Computed values

| Crystal | Space group | System | Theory | Remark | Result |
|---|---|---|---|---|---|
| C8Si7Sn | C2 | neutral C vacancy defect (Vac_C) (site 3 of 4), 48-atom cell | r2SCAN | doubtful: the run may have ended in a false, metastable or unconverged electronic or spin state | total magnetic moment per cell 2 μ_B; maximum atom-resolved spin moment 0.150 μ_B |
| Cu4Ni4Pt | I4/mmm | - | r2SCAN | - | Hill-averaged shear modulus G_H 74.35 GPa; aggregate Young's modulus Y (VRH) 198.8 GPa; single-crystal elastic constant C11 321.5 GPa; single-crystal elastic constant C12 109.7 GPa; single-crystal elastic constant C13 178.0 GPa; single-crystal elastic constant C33 256.4 GPa |
| CuPd2Sc3 | P-3m1 | (10-10) surface plane, 8.0 Å film | r2SCAN+SOC | doubtful: it includes the strain energy of another functional's geometry | surface energy σ 1.46 J m⁻² |
| V5S8 | C2/m | Rh substituting for S (site 1 of 3), 1 in 16 | r2SCAN+D3(BJ) | doubtful: the run may have ended in a false, metastable or unconverged electronic or spin state | total magnetic moment per cell 17 μ_B; maximum atom-resolved spin moment 1.952 μ_B |
| O6SnTa2 | C2/m | (110) surface plane, 14.1 Å film | HISS+SOC | - | electron affinity (EA) 2.37 eV |
| anti-NiAs-type NNb | - | Si-on-Nb substitution (Si_Nb), 1 in 18 | r2SCAN | - | unit cell dimension a 2.969 Å; c-axis lattice parameter 5.596 Å; average distance from the dopant site to its 6 nearest neighbors 2.309 Å; ΔV/V (per-atom volumes) 0.181 % |
| Ga3Y4Zn | Imm2 | (100) surface plane, 6.0 Å film | HSE06 | doubtful: it includes the strain energy of another functional's geometry | surface energy σ 1.27 J m⁻² |
| AgAu6Sr2Zn | C2/m | neutral interstitial Zn (Zn_i), 30-atom cell, from the pure elements | PBEsol | - | formation energy -0.65 eV |